Computed values

HISS predicts that orthorhombic Ag2Se3Si (space group Cmc2_1) has a calculated lowest direct bandgap of 2.272 eV.
HSE06 hybrid DFT predicts that a (010) slab of orthorhombic CuPS (space group Pnma) (t_film = 3.5 Å) has a calculated lowest direct bandgap of 1.961 eV.